DFT-HSE06 predicts that MoRh$_6$Ga in P4/mmm has a C33 of 442.7 GPa, a C44 of 198.5 GPa, a Hill-averaged Poisson ratio of 0.271, a longitudinal acoustic velocity (polycrystalline average) of 6.332 km/s, a transverse elastic wave velocity in the polycrystal of 3.551 km/s and a Debye temperature derived from elastic moduli of 491.9 K.